Calculated properties

Si(110):H (1 H per top Si), etch step (*Si)(*SiH)2Si(OH) + H2O(g) + NH3(g) → (*Si)(*SiH)Si(OH)2 + *SiH2 + NH3(g) (H2O breaking the Si-Si chain bond, with NH3 as the proton's relay), periodic slab with a lateral area of 1.25 nm² by transition-state theory on HSE06-D3(BJ)//r2SCAN+rVV10 (remark: r2SCAN+rVV10 missed its lab check on barriers) → log10 of the rate constant of crossing the barrier in s⁻¹ (from the adsorbed state, 25 °C) -28.8, log10 of the rate constant of crossing the barrier in s⁻¹ (from the adsorbed state, 250 °C) -11.8, log10 of the rate constant of crossing the barrier in s⁻¹ (from the adsorbed state, 600 °C) -2.8
Si(001) 2×1 surface with the first layer replaced by Ge, without co-adsorbates, reaction SiH2* → SiH* + H* (decomposition of an adsorbed fragment; the group's H moves to a surface Ge atom that is two bonds from its site) bridging the two atoms of one dimer (Ge and Ge), 2.36 nm² slab cell by transition-state theory on r2SCAN+rVV10 (remark: this method missed its lab check on barriers; the path was followed in a higher electronic state) → log10 of the rate constant of crossing the barrier in s⁻¹ (400 °C) 3.5, log10 of the rate constant of crossing the barrier in s⁻¹ (600 °C) 5.7, log10 of the rate constant of crossing the barrier in s⁻¹ (800 °C) 7.0, log10 of the rate constant of crossing the barrier in s⁻¹ (1000 °C) 7.9